DFT results

Task: estimate the HSE06 result for the Hf₃Mg₅ (1 1 0) surface (space group P4/mmm) (8.8-Å-thick slab) (remark: doubtful: it includes the strain energy of another functional's geometry).
Answer: specific surface energy 1.2 J/m²

Task: estimate the LDA result for Sn₂CoFe (space group P4/mmm).
Answer: theoretical VBM–CBM gap 0.0 eV